Q: What does RPBE//r²SCAN+rVV10 give for the reaction Al(NMe2)2* + F* + Ga(NMe2)3(g) → Al(NMe2)3* + GaF(NMe2)2(g) at a top Al atom (originally bonded to 3 O and 3 F) on F-terminated α-Al₂O₃(0001) (15.3 F/nm²) (1.37 nm² cell) (remark: not checked against measurements; a state may be metastable; the last uptake includes an O atom's return to its site)?
A: The energy change on ligand uptake is 1.30 eV.

Task: estimate the rev-vdW-DF2//r²SCAN+rVV10 result for the reaction Hf* + Cl* + CH3OH(g) → Hf(OCH3)* + HCl(g) at a top Hf atom (originally bonded to 4 O and 3 Cl) on chlorinated monoclinic HfO2(-111), with 9.2 Cl per nm² (1.31 nm² cell) (remark: not checked against measurements; includes the strain of a crowded layer; may include a rearrangement of the surface).
Answer: energy change on ligand uptake -0.54 eV

Task: estimate the rev-vdW-DF2//r²SCAN+rVV10 result for the reaction ZrH2* + F* + H2(g) → ZrH3* + HF(g) at a top Zr atom (originally bonded to 6 F) on ZrF₄(100) in the β phase (1.54 nm² cell) (remark: not checked against measurements).
Answer: energy change on ligand uptake 2.16 eV

Q: What does ωB97M-V//r²SCAN+rVV10 give for the reaction Ni(THF)* + THF(g) → Ni(THF)2* at a top Ni atom (originally bonded to 5 Cl) on NiCl₂(10-14) surface (1.44 nm² cell) (remark: not checked against measurements)?
A: The energy change on ligand uptake is -0.11 eV.

Q: What does r²SCAN+rVV10 give for the reaction GaBr2* + F* + HBr(g) → GaBr3* + HF(g) at a top Ga atom (originally bonded to 3 F and 2 O) on fluorinated β-Ga₂O₃ (010) surface with an F coverage of 11.6 nm⁻² (1.37 nm² cell) (remark: not checked against measurements; a state may be metastable; the surface is metastable, as it has a lower form)?
A: The energy change on ligand uptake is 0.39 eV.

Q: What does HSE06-D3(BJ)//r²SCAN+rVV10 give for the reaction Hf(acac)3* + F* + Sn(acac)2(g) → Hf(acac)4* + SnF(acac)(g) at a top Hf atom (originally bonded to already come out onto the surface, 6.3 Å from its site, and has 6 F) on fluorinated monoclinic HfO2(-111), with 18.3 F per nm² (in a rebuilt form of the surface, 1.31 nm² cell) (remark: not checked against measurements; a state may be metastable; crowded by its periodic images; the surface has many rebuilt forms, and lower ones may exist; the surface is metastable, as it has a lower form)?
A: The energy change on ligand uptake is 0.48 eV.

Q: What does ωB97M-V//r²SCAN+rVV10 give for the reaction Hf* + F* + HCOOH(g) → Hf(HCOO)* + HF(g) at a top Hf atom (originally bonded to 6 F) on amorphous-state HfF₄ (1.39 nm² cell) (remark: not checked against measurements; one site of one small amorphous model)?
A: The energy change on ligand uptake is -0.41 eV.

Q: What does rev-vdW-DF2//r²SCAN+rVV10 give for the reaction Sc(OCH3)* + F* + CH3OH(g) → Sc(OCH3)2* + HF(g) at a top Sc atom (originally bonded to 5 F) on 5-fold site on the ScF₃(100) surface (1.62 nm² cell) (remark: not checked against measurements)?
A: The energy change on ligand uptake is 0.54 eV.

Q: What does HSE06-D3(BJ)//r²SCAN+rVV10 give for the reaction AlCl2* + F* + HCl(g) → AlCl3* + HF(g) at the added Al atom (originally bonded to 5 F) on α-AlF3(01-12) with one added AlF3 unit (1.92 nm² cell) (remark: not checked against measurements; a state may be metastable)?
A: The energy change on ligand uptake is 0.37 eV.

Q: What does HSE06-D3(BJ)//r²SCAN+rVV10 give for the reaction Zr* + F* + CH3OH(g) → Zr(OCH3)* + HF(g) at a top Zr atom (originally bonded to 6 F) on β-ZrF4(100) (1.54 nm² cell) (remark: not checked against measurements)?
A: The energy change on ligand uptake is -0.10 eV.

Q: What does RPBE//r²SCAN+rVV10 give for the reaction Zn* + F* + Zn(C2H5)2(g) → Zn(C2H5)* + ZnF(C2H5)(g) at a top Zn atom (originally bonded to 4 F and 1 O) on fluorinated (10-10)-oriented wurtzite ZnO, fluorine areal density 11.9×10¹⁴ cm⁻² (1.34 nm² cell) (remark: not checked against measurements; the surface is metastable, as it has a lower form)?
A: The energy change on ligand uptake is 0.47 eV.

Task: estimate the ωB97M-V//r²SCAN+rVV10 result for the reaction Y(acac)* + Hacac(g) → Y(acac)2* + H* (on O) at a top Y atom (originally bonded to 5 O) on bare bixbyite Y2O3(111) (1.94 nm² cell) (remark: not checked against measurements; a state may be metastable).
Answer: energy change on ligand uptake -2.13 eV

Q: What does r²SCAN+rVV10 give for the reaction Al* + F* + H(Me2amd)(g) → Al(Me2amd)* + HF(g) (Me2amd = N,N'-dimethylacetamidinate) at a top Al atom (originally bonded to 4 F and 2 O) on amorphous AlOF (in a rebuilt form of the surface, 1.39 nm² cell) (remark: not checked against measurements; one site of one small amorphous model)?
A: The energy change on ligand uptake is -0.38 eV.

Task: estimate the HSE06-D3(BJ)//r²SCAN+rVV10 result for the reaction In(CH3COO)2* + CH3COOH(g) → In(CH3COO)3* + H* (on O) at a top In atom (originally bonded to 5 O) on pristine bixbyite In₂O₃(111) surface (1.78 nm² cell) (remark: not checked against measurements; a state may be metastable).
Answer: energy change on ligand uptake -1.61 eV

Q: What does rev-vdW-DF2//r²SCAN+rVV10 give for the reaction Zn* + F* + HCl(g) → ZnCl* + HF(g) at the added Zn atom (originally bonded to 5 F) on ZnF₂(110) with an extra ZnF₂ formula unit (1.65 nm² cell) (remark: not checked against measurements)?
A: The energy change on ligand uptake is -0.43 eV.

Q: What does ωB97M-V//r²SCAN+rVV10 give for the reaction La(acac)* + F* + Sn(acac)2(g) → La(acac)2* + SnF(acac)(g) at a top La atom (originally bonded to 9 F) on LaF₃(0001) surface (1.33 nm² cell) (remark: not checked against measurements; a state may be metastable)?
A: The energy change on ligand uptake is -0.17 eV.

Q: What does HSE06-D3(BJ)//r²SCAN+rVV10 give for the reaction Ag* + Cl* + Hacac(g) → Ag(acac)* + HCl(g) at a top Ag atom (originally bonded to 4 Cl) on AgCl(100) surface (1.81 nm² cell) (remark: not checked against measurements; the whole slab distorted, so it may not be the real surface)?
A: The energy change on ligand uptake is 0.98 eV.

Task: estimate the rev-vdW-DF2//r²SCAN+rVV10 result for the reaction Y* + F* + Sn(acac)2(g) → Y(acac)* + SnF(acac)(g) at a top Y atom (originally bonded to 8 F) on YF₃(010) surface (1.66 nm² cell) (remark: not checked against measurements).
Answer: energy change on ligand uptake -0.24 eV

Task: estimate the r²SCAN+rVV10 result for the reaction Sr(acac)* + F* + Sn(acac)2(g) → Sr(acac)2* + SnF(acac)(g) at a top Sr atom (originally bonded to 7 F) on SrF₂(111) surface (1.29 nm² cell) (remark: not checked against measurements; crowded by its periodic images).
Answer: energy change on ligand uptake -0.03 eV

Task: estimate the RPBE//r²SCAN+rVV10 result for the reaction Cu* + Hhfac(g) → Cu(hfac)* + 0.5 H2(g) at the added Cu atom (originally bonded to 3 Cu) on (111) surface of copper with one adatom (1.37 nm² cell) (remark: not checked against measurements).
Answer: energy change on ligand uptake -0.12 eV

Q: What does r²SCAN+rVV10 give for the reaction Ga(CH3)2* + F* + Al(CH3)3(g) → Ga(CH3)3* + AlF(CH3)2(g) at a top Ga atom (originally bonded to 5 F) on amorphous-state GaF₃ (1.39 nm² cell) (remark: not checked against measurements; a state may be metastable; one site of one small amorphous model)?
A: The energy change on ligand uptake is -0.38 eV.

Q: What does r²SCAN+rVV10 give for the reaction Sn* + F* + H2(g) → SnH* + HF(g) at a top Sn atom (originally bonded to 6 F) on SnF₄(001) surface (1.65 nm² cell) (remark: not checked against measurements; a state may be metastable)?
A: The energy change on ligand uptake is 0.20 eV.

Q: What does RPBE//r²SCAN+rVV10 give for the reaction Si* + F* + C2H6(g) → Si(C2H5)* + HF(g) at a top Si atom (originally bonded to 3 O and 1 F) on α-cristobalite SiO₂(101) with 4.9 × 10¹⁴ F atoms per cm² (1.63 nm² cell) (remark: not checked against measurements)?
A: The energy change on ligand uptake is 1.43 eV.

Task: estimate the RPBE//r²SCAN+rVV10 result for the reaction Fe* + HCOOH(g) → Fe(HCOO)* + H* (on O) at a top Fe atom (originally bonded to 5 O) on bare α-Fe2O3(01-12) (1.35 nm² cell) (remark: not checked against measurements).
Answer: energy change on ligand uptake -0.91 eV

Task: estimate the ωB97M-V//r²SCAN+rVV10 result for the reaction Mg(PMe3)* + PMe3(g) → Mg(PMe3)2* at a top Mg atom (originally bonded to 5 Cl) on MgCl₂(10-14) surface (1.56 nm² cell) (remark: not checked against measurements; a state may be metastable).
Answer: energy change on ligand uptake -0.28 eV

Q: What does RPBE//r²SCAN+rVV10 give for the reaction NiCl* + F* + SiCl4(g) → NiCl2* + SiFCl3(g) at a top Ni atom (originally bonded to 5 F) on NiF2(110) (1.20 nm² cell) (remark: not checked against measurements; a state may be metastable)?
A: The energy change on ligand uptake is -0.32 eV.